Simulation summary

Calculations on the (001) face of NbNi₃ (#59) (film 13.5 angstroms in thickness) with SevenNet-l3i5 (machine-learned potential) yield a surface energy σ of 2.16 J m⁻².
Calculations on the (001) surface of LaAu4 (I4/mmm) (7.2 Å film) with r²SCAN yield a surface energy σ of 0.85 J m⁻².
Calculations on the (100) face of Ge₃LaPt (#107) (film 9.0 angstroms in thickness) with r²SCAN yield a surface energy σ of 0.82 J m⁻².
Calculations on the (001) face of In₃S₂Se₂ (#12) (film 19.9 angstroms in thickness) with GGA-PBEsol yield a surface energy σ of 0.26 J m⁻².
With MS1, we obtain for the (110) surface of Ti2ZnAl (P4/mmm) (3.9 Å film) (remark: doubtful: it includes the strain energy of another functional's geometry) a surface energy σ of 1.82 J m⁻².
With vdW-DF2, we obtain for the (101̄0) face of BaCa₃Pd (#194) (film 14.1 angstroms in thickness) (remark: doubtful: it includes the strain energy of another functional's geometry) a surface energy σ of 0.35 J m⁻².
Calculations on the (112̄0) face of CdGa₄SSb₄ (#160) (film 8.6 angstroms in thickness) with HSE06 yield a surface energy σ of 0.48 J m⁻².
With r²SCAN, we obtain for the (0001) face of Cu₃Zr (#194) (film 10.4 angstroms in thickness) a surface energy σ of 1.85 J m⁻².
With GGA-PBEsol, we obtain for the (112̄0) face of Co₅NiRh₂ (#160) (film 6.4 angstroms in thickness) a surface energy σ of 2.63 J m⁻².
Calculations on the (11-20) surface of CrAlF6 (R-3) (5.0 Å film) with HSE06 yield a surface energy σ of 0.91 J m⁻².
With r²SCAN, we obtain for the (010) surface of Y5ZrSb6 (C2/m) (12.8 Å film) a surface energy σ of 1.10 J m⁻².
Calculations on the (101̄0) face of CLa₃Sb (#194) (film 6.0 angstroms in thickness) with HISS (remark: doubtful: it includes the strain energy of another functional's geometry) yield a surface energy σ of 0.53 J m⁻².
With HSE06, we obtain for the (100) face of HfNiRhZn (#119) (film 8.1 angstroms in thickness) (remark: doubtful: it includes the strain energy of another functional's geometry) a surface energy σ of 2.02 J m⁻².
Calculations on the (110) face of Ag₅Zr₃ (#123) (film 7.1 angstroms in thickness) with GGA-PBEsol yield a surface energy σ of 1.43 J m⁻².
Calculations on the (001) face of CuS₄Se₄Zr₄ (#216) (film 15.6 angstroms in thickness) with TM (remark: doubtful: it includes the strain energy of another functional's geometry) yield a surface energy σ of 0.54 J m⁻².
Calculations on the (001) face of Ni₃Pt₄Ta₂ (#12) (film 15.1 angstroms in thickness) with SG4 (remark: doubtful: it includes the strain energy of another functional's geometry) yield a surface energy σ of 2.76 J m⁻².
Calculations on the (110) surface of LiCaCoH6 (F-43m) (9.4 Å film) with r²SCAN yield a surface energy σ of 0.63 J m⁻².
With MACE-MPA-0 (machine-learned potential), we obtain for the (001) surface of MgRuO4 (P2/c) (12.6 Å film) a surface energy σ of 0.73 J m⁻².
Calculations on the (001) surface of Pt8In (I4/mmm) (3.9 Å film) with GGA-PBEsol yield a surface energy σ of 2.05 J m⁻².
With MS1, we obtain for the (100) face of GeNiSiTi (#31) (film 7.7 angstroms in thickness) (remark: doubtful: it includes the strain energy of another functional's geometry) a surface energy σ of 1.31 J m⁻².
Calculations on the (100) face of Au₂Ca₄Sr (#11) (film 7.6 angstroms in thickness) with HSE12s+SOC (remark: doubtful: it includes the strain energy of another functional's geometry) yield a surface energy σ of 0.56 J m⁻².
Calculations on the (001) surface of Ta2Nb9 (C2/m) (18.6 Å film) with r²SCAN yield a surface energy σ of 2.68 J m⁻².
Calculations on the (311) surface of BaBi3 (Pm-3m) (7.6 Å film) with HSE12s (remark: doubtful: it includes the strain energy of another functional's geometry) yield a surface energy σ of 0.32 J m⁻².
Calculations on the (010) face of Ta₂Ti₂Zn (#69) (film 8.7 angstroms in thickness) with r²SCAN yield a surface energy σ of 2.01 J m⁻².